{"compound": "Ni3Ga2Ge", "space_group": "P-6m2, #187", "method": "DFT (r2SCAN)", "net magnetic moment μ [μB/atom]": 0.00}
{"compound": "HfTa3C2N2", "space_group": "P4/mmm, #123", "method": "DFT (PBEsol)", "bulk modulus B [GPa]": 332}
{"compound": "CaDyTiNbO4N2", "space_group": "Pm, #6", "method": "DFT (r2SCAN)", "density [g/cm³]": 6.08, "energy above the lowest-energy combination of other phases [meV per atom]": 38}
{"compound": "ScSbO4", "space_group": "Cmmm, #65", "method": "first-order quasi-harmonic phonons in HSE06 (with r²SCAN's k-mesh correction)", "quasi-harmonic atomic volume at 300 K (HSE06) [Å3/atom]": 11.90, "proportion of the positive thermal expansion contribution cancelled by negative-Grüneisen phonons at 300 K in HSE06 [%]": 10}
{"compound": "WOCl4", "space_group": "I4, #79", "method": "r²SCAN+rVV10", "density [g/cm³]": 4.09, "energy above the lowest-energy combination of other phases [meV per atom]": -30, "E_coh [eV per atom]": 4.19, "expt.": "density = 3.95 g/cm³ (tetragonal)"}
{"compound": "BaCdPbP2", "space_group": "R-3m, #166", "method": "DFT (r2SCAN)", "energy above the lowest-energy combination of other phases [meV per atom]": 4}
{"compound": "CsAlSe2", "space_group": "C2/c, #15", "method": "DFT (r2SCAN)", "E_f [eV per atom]": -1.40}
{"compound": "TaMoN", "space_group": "P4/nmm", "method": "DFT (PBEsol)", "E_f [eV per atom]": -0.90}
{"compound": "Ag9Zn2Si2", "space_group": "I-43m, #217", "method": "first-order quasi-harmonic phonons in HSE06 (with r²SCAN's k-mesh correction)", "proportion of the positive thermal expansion contribution cancelled by negative-Grüneisen phonons at 300 K in HSE06 [%]": 0.00}
{"compound": "Ti2Ni2Sn", "space_group": "P42/mnm, #136", "system": "(101) facet, alternative slab cut, spin polarization off", "method": "DFT (r2SCAN)", "surface energy [J m⁻²]": 1.85}
{"compound": "ordered CdSe0.75S0.25", "space_group": "Pmn21, #31", "system": "temperature: 300", "method": "DFT (r2SCAN)", "highest principal lattice thermal conductivity (LTC) at 300 K from an r2SCAN phonon BTE calculation [W m⁻¹ K⁻¹]": 6.58, "direction-averaged phonon thermal conductivity of the isotopically pure crystal at 300 K from the Boltzmann transport equation with r2SCAN [W m⁻¹ K⁻¹]": 6.20, "Γ_4ph/Γ_total of heat-carrying phonons (r2SCAN, 300 K) [%]": 38, "phonon mean free path at which the normalized cumulative κL reaches 0.5 (BTE with r2SCAN, T = 300 K) [nm]": 208.5, "phononic thermal conductivity κph parallel to the crystallographic a axis at 300 K from the BTE at the r2SCAN level [W m⁻¹ K⁻¹]": 5.74, "BTE-calculated b-direction phonon thermal conductivity κph at 300 K in r2SCAN [W m⁻¹ K⁻¹]": 6.01}
{"compound": "CaScB3O7", "space_group": "P21", "system": "temperature: 300", "method": "DFT (r2SCAN)", "highest principal lattice thermal conductivity (LTC) at 300 K from an r2SCAN phonon BTE calculation [W m⁻¹ K⁻¹]": 12.13, "direction-averaged phonon thermal conductivity of the isotopically pure crystal at 300 K from the Boltzmann transport equation with r2SCAN [W m⁻¹ K⁻¹]": 11.58, "τ_4ph⁻¹/τ_tot⁻¹ for heat-carrying modes (r2SCAN-BTE, T = 300 K) [%]": 4.5, "phonon mean free path at which the normalized cumulative κL reaches 0.5 (BTE with r2SCAN, T = 300 K) [nm]": 62.7, "phononic thermal conductivity κph parallel to the crystallographic a axis at 300 K from the BTE at the r2SCAN level [W m⁻¹ K⁻¹]": 12.09, "BTE-calculated b-direction phonon thermal conductivity κph at 300 K in r2SCAN [W m⁻¹ K⁻¹]": 11.41}